Simulation summary

clean Co(0001), surface Co atom (bonded to 9 Co, and to O and C of the adsorbate; 0.1 Å above the adsorbate-free surface's top heavy atom; one of 3 alike) beside intact adsorbed W(CO)6, coverage 1.19 per nm² / PBEsol ΔSCF on r2SCAN+rVV10 geometries (remark: its lab check passed, but had no case like this; at best metastable, as a reacted form is lower; about the mean of a spin-split line) / cobalt 2p3/2 core-electron binding energy shift (ΔCEBE) from the same level in the substrate -0.19 eV